Calculations on TiNbN2 (space group C2/m) (-3% biaxial strain in the (001) plane, other dimensions held) with PBE yield a density of states within about 0.4 eV of the Fermi level of 0.396 states/eV per atom.